tetragonal YNi$_2$Al$_2$(100) slab (I4/mmm), d$_{slab}$ = 8.1 Å / LDA / density of states within about 0.2 eV of the Fermi energy 0.723 states/eV per atom
Cd4Hg3Se2Te5 (P1), neutral Te vacancy (site 5 of 5), 28-atom cell, from the pure elements / HSE06 (remark: doubtful: it includes the strain energy of another functional's geometry) / E$_f$ 1.64 eV
tetragonal Sr$_2$PdAg (P4/mmm) / MVS / density of states within about 0.2 eV of the Fermi energy 0.501 states/eV per atom / ⟨v$_F$⟩ 5.885 10⁵ m/s
RbLi2SbBr6 (R-3) / PBEsol / VRH shear modulus G 6.60 GPa / Young's modulus (Voigt–Reuss–Hill average) 16.88 GPa / second-order elastic constant C$_{11}$ 28.11 GPa / second-order elastic constant C$_{12}$ 9.01 GPa / second-order elastic constant C$_{13}$ 6.09 GPa
orthorhombic YTiNO$_2$ (I2$_1$2$_1$2$_1$), O$_{i}$ (q = 0), 40-atom supercell / r2SCAN / maximum displacement of a host atom from its unrelaxed position 0.417 angstrom
orthorhombic ordered Ta$_{0.5}$Nb$_{0.5}$W$_7$ (Cmmm), Ta$_{W}$ (q = 0) (site 2 of 6), relative to the pure elements, supercell of 32 atoms / PET-OMAD-S (machine-learned potential) / E$_f$ -0.26 eV
rhombohedral LiMgH$_3$ (R$\bar{3}$), Co$_{Li}$, on 1 of 8 sublattice sites / PBEsol / ΔE$_{sub}$ 1.51 eV
IrPtGe (F-43m) / rVV10 / density of states within about 0.4 eV of the Fermi energy 0.341 states/eV per atom
Ga3Al3As5Sb (Pm), neutral As vacancy (site 5 of 5), 24-atom cell / HSE06 / theoretical highest occupied to lowest unoccupied eigenvalue gap 0.000 eV
monoclinic Ca$_2$ScCu$_9$ (C2/m) / r²SCAN+D3(BJ)-ATM / density of states within about 0.4 eV of the Fermi energy 0.511 states/eV per atom
Mg3Y2 (P4/mmm), neutral Y vacancy (8-fold site), 40-atom cell / r²SCAN+SOC / density of states within about 0.4 eV of the Fermi energy 0.794 states/eV per atom
monoclinic InAl$_3$BP$_5$ (Cm) / PBEsol / volume per atom 19.6 Å³ per atom